DFT results

## tetragonal NaOsO<sub>4</sub> (space group I4<sub>1</sub>/a)
r2SCAN meta-GGA results
hole mass (in the ab plane): 5.1 m_e

## rhombohedral Na<sub>3</sub>Cr<sub>4</sub>F<sub>12</sub> (space group R-3)
r²SCAN+U results
hole mass (in the ab plane): 3.8 m_e
hole mass (along c): 4.3 m_e

## monoclinic In<sub>5</sub>Se<sub>5</sub>Cl (space group P2<sub>1</sub>/m)
r²SCAN+rVV10 results
hole mass (along b): 0.52 m_e
hole mass (at 25° from [10−1]): 1.3 m_e
hole mass (at 3° from [101]): 1.8 m_e

## C14H18 (space group P21/c)
r²SCAN+rVV10 results
hole mass (along b): 4.7 m_e
hole mass (at 8° from the normal to the bc plane): 5.1 m_e
hole mass (at 8° from c): 18 m_e

## tetragonal CsK<sub>2</sub>SbS<sub>4</sub> (space group I-42m)
r²SCAN+rVV10 results
hole mass (in the ab plane): 5.2 m_e
hole mass (along c): 3.7 m_e

## monoclinic C<sub>16</sub>H<sub>8</sub>F<sub>6</sub> (space group C2/c)
r²SCAN+rVV10 results
hole mass (at 13° from the normal to the bc plane): 7.0 m_e
hole mass (at 13° from c): 15 m_e

## trigonal TlAgSeCl<sub>6</sub> (space group P312)
r²SCAN+rVV10 results
hole mass (in the ab plane): 2.8 m_e
hole mass (along c): 1.7 m_e

## triclinic C<sub>22</sub>H<sub>32</sub>N<sub>2</sub>O<sub>5</sub> (space group P1)
r²SCAN+rVV10 results
hole mass (along a): 2.2 m_e

## monoclinic BaCoNbO<sub>5</sub> (space group C2/c)
r²SCAN+U results
hole mass (at 7° from the normal to the bc plane): 2.1 m_e
hole mass (at 7° from c): 12 m_e
hole mass (along b): 14 m_e

## monoclinic Ba<sub>2</sub>AlAmO<sub>5</sub> (space group P2<sub>1</sub>)
r2SCAN meta-GGA results
hole mass (along b): 34 m_e
hole mass (at 13° from a): 42 m_e

## monoclinic CH<sub>3</sub>O<sub>3</sub> (space group P2<sub>1</sub>/c)
r²SCAN+rVV10 results
hole mass (at 24° from [101]): 1.5 m_e
hole mass (along b): 14 m_e
hole mass (at 12° from [10−1]): 42 m_e

## BaLaCuCmO5 (space group Cmmm)
r2SCAN meta-GGA results
hole mass (along c): 6.5 m_e

## monoclinic TlCaVBr<sub>6</sub> (space group C2/c)
r²SCAN+U+rVV10 results
hole mass (at 14° from the normal to the ab plane): 0.72 m_e
hole mass (at 14° from a): 0.74 m_e
hole mass (along b): 0.99 m_e

## tetragonal barium metatantalate (space group P4/mmm)
r2SCAN meta-GGA results
hole mass (in the ab plane): 2.6 m_e
hole mass (along c): 1.7 m_e

## monoclinic AcBeZrN<sub>3</sub> (space group P2<sub>1</sub>/m)
r2SCAN meta-GGA results
hole mass (at 5° from the normal to the bc plane): 0.48 m_e
hole mass (at 5° from c): 2.5 m_e
hole mass (along b): 3.9 m_e

## C16H12N4O22Rb2U (space group P-1)
r²SCAN+U results
hole mass (at 16° from [01−1]): 5.5 m_e
hole mass (at 10° from [1−1−1]): 21 m_e

## monoclinic NaAg<sub>5</sub>Cl<sub>6</sub> (space group C2/m)
r2SCAN meta-GGA results
hole mass (at 9° from [10−1]): 1.1 m_e
hole mass (at 9° from [101]): 1.4 m_e
hole mass (along b): 3.0 m_e

## orthorhombic SnSbO<sub>4</sub> (space group Cmmm)
r2SCAN meta-GGA results
hole mass (along b): 0.30 m_e
hole mass (along c): 0.64 m_e
hole mass (along a): 14 m_e

## rhombohedral SrBi<sub>2</sub>TiO<sub>6</sub> (space group R3)
r2SCAN meta-GGA results
hole mass (in the ab plane): 3.5 m_e
hole mass (along c): 12 m_e

## BaMgMnTe3 (space group Cmcm)
r²SCAN+rVV10 results
hole mass (along c): 0.93 m_e
hole mass (along b): 1.4 m_e
hole mass (along a): 1.9 m_e

## Sr3SiAs4 (space group Pnma)
r²SCAN+rVV10 results
hole mass (along b): 0.26 m_e
hole mass (along c): 0.74 m_e
hole mass (along a): 3.3 m_e

## C14H14CdN2O5S2 (space group C2/c)
r²SCAN+rVV10 results
hole mass (along b): 7.9 m_e
hole mass (at 15° from the normal to the ab plane): 10 m_e
hole mass (at 15° from a): 20 m_e

## monoclinic Li<sub>2</sub>CoBr<sub>4</sub> (space group P2/m)
r²SCAN+U results
hole mass (along b): 0.55 m_e
hole mass (along [101]): 6.7 m_e

## monoclinic C<sub>6</sub>H<sub>14</sub>O<sub>6</sub> (space group P2<sub>1</sub>)
r²SCAN+rVV10 results
hole mass (at 7° from a): 2.3 m_e
hole mass (at 7° from the normal to the ab plane): 6.8 m_e
hole mass (along b): 12 m_e

## monoclinic Rb<sub>2</sub>Ag<sub>2</sub>SrCl<sub>6</sub> (space group C2/m)
r²SCAN+rVV10 results
hole mass (along b): 1.5 m_e
hole mass (at 15° from a): 2.2 m_e
hole mass (at 15° from the normal to the ab plane): 14 m_e

## trigonal Li<sub>2</sub>Ta<sub>2</sub>O<sub>3</sub>F<sub>6</sub> (space group P3<sub>1</sub>21)
r2SCAN meta-GGA results
hole mass (in the ab plane): 1.6 m_e

## I4K2NaRb (space group P2/m, no. 10)
r²SCAN+rVV10 results
hole mass (along b): 2.3 m_e
hole mass (at 4° from [101]): 2.4 m_e
hole mass (at 4° from [10−1]): 2.5 m_e

## rhombohedral Cs<sub>3</sub>Tm<sub>3</sub>PuS<sub>8</sub> (space group R-3m)
r²SCAN+rVV10 results
hole mass (in the ab plane): 1.3 m_e
hole mass (along c): 10 m_e

## tetragonal K<sub>4</sub>CuV<sub>5</sub>O<sub>15</sub>Cl (space group P4)
r2SCAN meta-GGA results
hole mass (along c): 0.65 m_e

## triclinic C<sub>24</sub>H<sub>20</sub>N<sub>2</sub>O<sub>10</sub> (space group P1)
r²SCAN+rVV10 results
hole mass (at 2° from a): 8.2 m_e

## ThCu2P2 (space group P-3m1)
r2SCAN meta-GGA results
hole mass (in the ab plane): 0.32 m_e
hole mass (along c): 0.76 m_e

## RbTiO(AsO4) (space group Pna21)
r2SCAN meta-GGA results
hole mass (along c): 3.4 m_e
hole mass (along a): 7.3 m_e
hole mass (along b): 9.3 m_e